DFT results

DFT-HSE06 run on trigonal ordered WSe1.5Te0.5 in P3m1, -3% biaxial strain in the (0001) plane finished: calculated VBM–CBM gap = 1.44 eV